Computed values

tetragonal GeYSbS4 [I-4m2], cell parameters taken from GeBiSbS4
functional: PBE
nearest-neighbor distance averaged over all atoms: 2.727 angstrom
avg. NN distance at the Y site (6 neighbors): 2.760 angstrom